## ZrTiPd2Sn2 (Pm)
r2SCAN results
mean atoms-in-molecules (AIM) charge on Zr: 1.66 e
mean atoms-in-molecules (AIM) charge on Ti: 1.47 e
mean atoms-in-molecules (AIM) charge on Pd: -1.45 e
mean atoms-in-molecules (AIM) charge on Sn: -0.11 e